r2SCAN gives ScAlN2 in #129 (at 3 GPa) a lowest optical phonon at the zone centre (negative if imaginary) of 129.3 cm⁻¹.

HSE06 predicts that HgInPTe in R3m (+1.5% biaxial strain in the (10-10) plane) has an energy relative to the unstrained cell of 3.973 meV/atom and a mean in-plane stress, positive in tension of 1.400 GPa.